[rev-vdW-DF2] SiH₂Cl₂ adsorbed on clean tetragonal W₂N(001) (β-Mo₂N type), molecular adsorption, coverage 0.68 nm⁻² (remark: the surface is metastable, as it has a lower form; at best metastable, as a reacted form is lower in r2SCAN+rVV10): shortest adsorbate–surface Cl–W distance = 2.64 angstrom
[HSE06 on r²SCAN geometries] GaAlAs2 (P-4m2) with Si on 6.25% of the Ga sites (6.8×10²⁰ cm⁻³), ordered alloy, periodic array of neutral dopants, at the undoped r2SCAN lattice, no spin-orbit coupling (remark: this method missed its lab check; the sampled k-points may miss some valleys): Fermi level relative to the valence band maximum = 2.153 eV, increase in the optical absorption threshold energy = 0.286 eV, optical effective mass of electrons m*_opt = 0.329 m₀, unscreened free-carrier plasma energy = 1.69 eV
[r2SCAN meta-GGA] Ga-substituted polar orthorhombic Hf₀.₅Zr₀.₅O₂ with Ga on 12.5% of cation sites and 3.12% of the O sites vacant to compensate it, film constrained in plane to the (001) net of the polar phase, biaxially strained by -2%, own lowest-energy orientation, alloy modeled by one Hf₁₄Zr₁₄Ga₄O₆₂ SQS (remark: not checked against measurements): smallest pseudocubic lattice constant = 4.926 angstrom, bpc (apc ≤ bpc ≤ cpc) = 5.166 angstrom, largest of the three pseudocubic cell lengths = 5.291 angstrom
[r2SCAN meta-GGA] C-for-Si substitution at the CSL interface of tetragonal MoSi₂(110) and WC-type TaN(0001) (Ta-terminated), most stable site, solute coverage 1 atom per 0.71 nm², 4:9 coincidence cell, 0.1° rotation, TaN strained 2.8% and 2.5% (remark: an idealized interface, with no sites tried inside the TaN): distance between the carbon solute and its closest silicon neighbor = 1.89 angstrom, distance between the carbon solute and its closest tantalum neighbor = 2.17 angstrom, distance between the carbon solute and its closest molybdenum neighbor = 2.33 angstrom, C solute charge from Bader analysis = -1.90 e, volume of the Voronoi polyhedron around the C solute = 12.4 Å^3
[LAK on r²SCAN geometries] amorphous oxide with a metal composition of In:Ga:Zn = 2:3:1, O atom (of a hydroxyl; neighbours In at 2.14 Å (which has 5 O), In at 2.37 Å (6 O), In at 2.43 Å (5 O); H at 0.986 Å; 0.99 Å from the defect) at interstitial H (charge +1; as a hydroxyl; nearest metals In at 2.5 Å, In at 2.6 Å, In at 2.8 Å, In at 2.9 Å and Ga at 3.1 Å) (remark: such values missed their lab check; a learned potential made the glass): C_Q (e²qQ/h) of ¹⁷O = -5.17 MHz, η (EFG) = 0.36
[LAK ΔSCF on r²SCAN geometries] amorphous oxide of In and Zn in the atomic ratio 1:3, Zn atom (with a share of the trapped electrons; neighbours O at 1.97, 2.04 and 2.36 Å; nearest metal Zn at 2.51 Å; 1.59 Å from the defect) at an O vacancy with one H 2.2 Å away (charge -1; as H on metal; the missing O was bonded to 1 In and 3 Zn; the metals nearest to the vacant site are Zn at 1.6 Å, In at 1.9 Å, Zn at 2.1 Å, Zn at 2.2 Å and Zn at 3.2 Å) (remark: not checked against measurements; a learned potential made the glass; the structure isn't a minimum in HSE06; it may ionize in a larger cell; metals trap two of the electrons, and in HSE06 such forms are almost never as stable as charge +1; without the cell's charged background, about 0.2 eV higher per unit of positive charge): Zn 2p chemical shift in binding energy, referenced to the average of all Zn sites in the defect-free film = 0.19 eV
[r²SCAN+rVV10] a 5-atom Nb cluster on hydroxylated α-Al2O3(0001), with 15.3 bridging OH per nm², lowest flat-lying form (remark: may include a change of the surface itself): d_min(Nb-Nb) in the cluster = 2.21 angstrom, distance to the nearest surface O atom = 2.28 angstrom, net Bader charge of the cluster = 0.49 e, net Hirshfeld spin moment of the cluster = 2.6 μ_B, cluster/support interaction energy with the isolated cluster kept at its adsorbed geometry (positive for attraction) = 2.99 eV
[LC-ωPBE-D3(BJ)/SMD//B3LYP-D4] Ga–N bond cleavage in GaCl₂(H₂O)-NHGa(OH)₂(H₂O) (a cluster model of GaN) by H₃PO₄ in aqueous solution, 1 M etchant, 3 more waters treated explicitly, bond from the metal to the incoming group forms first (remark: this method missed its lab check; the metal has fewer neighbors than in many solids, so may react far more easily than its film; the metal may hold too few waters; ωB97M-V's barriers on metals are below measured ones; forms with a further bridge, which can be much lower, were left out): overall free-energy barrier ΔG‡ (25 °C, largest climb from the reactants or any earlier minimum) = 65.4 kJ/mol, log₁₀(k_TST/s⁻¹) per bond (25 °C, [etchant] = 1 M) = 1.3
[HSE06 on r²SCAN geometries] aluminum arsenide (#216), substitutional Fe on the Al site at the Al-core 90° Shockley partial, Burgers vector 1/6⟨112⟩, line along ⟨110⟩, glide plane (111), core structure: glide set, with the double-period reconstruction, one defect per 16.1 Å of line (remark: the same calculation in r2SCAN missed its lab check in Si; includes the potential of a charged line, which depends on the cell): binding energy to the dislocation (positive = attractive) for a mid-gap Fermi level, charge state +1 at the core and -1 in the bulk = 0.75 eV, defect–dislocation interaction energy at defect charge q = -1, with attraction counted as positive = 0.06 eV
[HSE06 hybrid DFT] oxygen interstitial near the heterointerface of an amorphous HfO₂ film on amorphous In₂O₃, 1.7 Å into the amorphous HfO2 from interface 2, bonded to 2 In + 1 O at charge +2, bonded to 2 Hf + 1 In at charge -2, Fermi level at the VBM of amorphous In2O3, against O2 molecules (remark: one site in one model; not converged with the cell's size; not checked against measurements): formation energy, charge state 0 = 0.93 eV
[LAK on r²SCAN geometries] amorphous oxide with a metal composition of In:Ga:Zn = 1:3:2, O atom (bonded to 2 Ga and 1 Zn; 3.10 Å from the defect) at an O vacancy with one H 3.9 Å away (charge -1; as H on metal; the missing O was bonded to 2 Ga and 1 Zn; the metals nearest to the vacant site are Zn at 1.2 Å, Ga at 1.8 Å, Ga at 2.2 Å, Zn at 3.1 Å and Zn at 3.6 Å) (remark: such values missed their lab check; a learned potential made the glass; metals trap two of the electrons, and in HSE06 such forms are almost never as stable as charge +1; includes a lasting rearrangement of the glass): C_Q (e²qQ/h) of ¹⁷O = 3.68 MHz
[PBE0-D3(BJ)//ωB97X-D3(BJ)] intermediate complex in the gas-phase protolytic reaction between W(NH₂)₃Cl₂ and NH₃ forming W(NH₂)₄Cl and HCl, doublet, whose only reacting bonds are the old H-N and the new W-N, off the path (remark: not checked against measurements; strong spin-orbit coupling is left out): ΔH_298 with respect to the isolated reactants = -2.2 kJ/mol
[r²SCAN-D4//ωB97X-D3(BJ)] ZrF₄ + CH₃CH(CH₃)OH → Zr(CH₃CH(CH₃)O)F₃ + HF (protonolysis, gas phase) (remark: the same calculation in ωB97M-V missed its lab check on activation energies; the saddle lies below the separated products): H(TS) − H(separated reactants) at 298 K on the singlet (S = 0) surface = -15.6 kJ/mol
[ωB97M-V/C-PCM//B3LYP-D4] the aqueous oxidation of the In-P bond of In(OH)2(H2O)-PH2 (a cluster model of InP) by H2O2, 4 further explicit waters, etchant at 1 mol/L, a second alternative to the lowest path found, multistep oxidation (remark: this method missed its lab check; probably too high, as this functional overestimates saddles with a long O-O bond; the metal has fewer neighbors than in many solids, so may react far more easily than its film; the metal may hold too few waters; ωB97M-V's barriers on metals are below measured ones): overall free-energy barrier ΔG‡ (25 °C, largest climb from the reactants or any earlier minimum) = 135.5 kJ/mol
[a mean-field microkinetic model on optB88-vdW//rev-vdW-DF2 (worse than guessing on published processes)] thermal ALD of Co on Co(0001) from CoCl2, then (CH3)2NNH2, doses: 10 Pa for 2 s then 100 Pa for 10 s, with 5 s purges (remark: this model missed its lab check; growth may be false or begin too cold, as the functionals may put it too far downhill; no growth of Co): net Co deposition per ALD cycle at 300 °C = 0.057 atoms/nm²
[BEEF-vdW on rev-vdW-DF2 geometries] clean copper (100) surface, ordered monolayer of the thiol C11H25NS (R-SH → RS* + ½ H2, R = 11-aminoundecyl), molecules packed at 3.94 per nm², 1 to a cell (remark: this kind of calculation missed its lab check; without the metal adatoms that real thiolates bind; such changes were mostly too negative): work function change upon coating = -2.41 eV
[HSE06-D3(BJ)//r²SCAN+rVV10 with a ωB97M-V cluster correction] OH/NH-terminated β-Si₃N₄(0001) (6.0 OH/nm², 6.0 NH/nm²), etch step (*N)2(*NH)Si(OH) + HF(g) + NH3(g) → (*N)2SiF(OH)···*NH2 + NH3(g) (HF adding across the Si-N back bond (to *NH), with NH3 as the proton's relay), simulation cell of 1.50 nm² (remark: r2SCAN+rVV10 missed its lab check on barriers; a higher saddle may lie on the way; a lower path may exist; a proton is already shared or passed in the adsorbed state; the saddle covers only a later part of the step; the surface is metastable, as it has a lower form): intrinsic activation barrier (referenced to the adsorbed reactants) = 1.50 eV, overall energy barrier (largest increase from any state to a subsequent one, including desorption) = 1.79 eV
[rev-vdW-DF2//r²SCAN+rVV10] fluorinated (1̄11)-oriented slab of monoclinic ZrO₂ with 18.0 × 10¹⁴ fluorine atoms per cm², reaction Zr* + 4 F* + 2 Hacnac(g) → Zr vacancy + ZrF2(acnac)2(g) + 2 HF(g) (acnac = 4-iminopent-2-en-2-olate) at a top Zr atom (originally bonded to 6 F; already out on the surface, 6.4 Å from its lattice site), 1.33 nm² supercell with the surface rebuilt (remark: r2SCAN+rVV10 missed its lab check on which materials etch; the surface has many rebuilt forms, and lower ones may exist; the surface is metastable, as it has a lower form): overall reaction energy, normalised to the number of atoms removed = 2.11 eV
[rev-vdW-DF2//r²SCAN+rVV10] dimerized Si(100)-(2×1) with one terminal Si-F bond per dimer atom, etch step ClF(g) → Cl (on the site's own Si) + F (on a further Si and a further Si), with the surface's Si-Si parted (the first reaction of ClF near the Si-Si dimer bond of (*Si)2(*SiF)SiF), simulation cell of 1.18 nm² (remark: r2SCAN+rVV10 missed its lab check on barriers; another bond may react more easily): back-reaction barrier = 3.57 eV
[HSE06-D3(BJ) on r²SCAN+rVV10 geometries] parallel bilayer of GaSe-type InS in AbbA BccB stacking, stacking written from the bottom layer up, anion sites capitalized (remark: not checked against measurements): ΔV (top vacuum − bottom vacuum) = 19.3 mV
[DD-PBE0 on HSE06 geometries] wurtzite gallium(III) nitride (#186), iridium incorporated on the gallium sublattice, charge +1, spin 1/2, about Cs symmetry, nucleus: N with 1 Ir at 1.97 Å and 3 Ga at 1.98 to 1.99 Å, 1.97 Å from the atom with the most spin: a_iso(¹⁴N) = 0.38 MHz, ¹⁴N anisotropic hyperfine constant b (A∥ = a + 2b) = 3.01 MHz, e²Qq/h (¹⁴N) = 2.61 MHz, N↑ − N↓ in the atom's Voronoi cell = 0.056 electrons
[DD-PBE0 on HSE06 geometries] hexagonal lanthanum(III) oxide (#164), yttrium incorporated on the lanthanum sublattice paired with an oxygen interstitial, charge -1, spin 1/2, about Cs symmetry, nucleus: O with 1 O at 2.09 Å and 5 La at 2.35 to 3.22 Å, 2.09 Å from the atom with the most spin (remark: this charge is never the stable one): ¹⁷O hyperfine coupling (Axx + Ayy + Azz)/3 = -108 MHz, A_dip(¹⁷O) (A∥ = A_iso + 2A_dip) = -66.3 MHz, nuclear quadrupole coupling constant of ¹⁷O = -6.59 MHz, N↑ − N↓ in the atom's Voronoi cell = 0.420 electrons
[LAK on r²SCAN geometries] glassy Ga₂O₃, O atom (bonded to 3 Ga; 3.46 Å from the defect) at an O vacancy (charge +2; the missing O was bonded to 4 Ga; nearest metals Ga at 2.1 Å, Ga at 2.2 Å, Ga at 2.3 Å, Ga at 2.5 Å and Ga at 3.4 Å) (remark: such values missed their lab check; a learned potential made the glass): C_Q (e²qQ/h) of ¹⁷O = 5.53 MHz
[HSE06 ΔSCF on r²SCAN+rVV10 geometries] amorphous SiO₂ surface at a coverage of 4.1 OH per nm², C atom (in CH4Si; bonded to 3 H and Si) of the adsorbed product of the step O-H* + O-SiH2Me* → (O)2SiHMe* + H2 (earlier: SiH3Me binds at O-H and loses H as H2), θ = 0.69 nm⁻² (remark: its lab check passed, but had no case like this; one small patch, and a learned potential made the glass; the surface is metastable, as it has a lower form; the product may have lower forms): BE(C 1s) relative to E_vac of the surface prior to adsorption (single-line experimental calibration) = 290.37 eV